DFT-PBEsol gives the band of the Si-O stretch of OH bonded to Si (mixed with the motion of the slab's own bonds; bend of OH bonded to Si; 5 modes per cell) at the reacting site before the step Hf-O-H* + TiCl4 → Hf-O-TiCl3* + HCl (earlier: HfCl4 binds at O-H and loses Cl as HCl, then H2O replaces the grafted group's Cl with OH, releasing HCl (three times)) on α-cristobalite SiO2(101) with 4.9 single silanols per nm² (1.6 nm² cell) (remark: not checked against measurements; rough, from few k-points) an IR band intensity per simulation cell (sum over both field directions parallel to the surface) of 400 km/mol.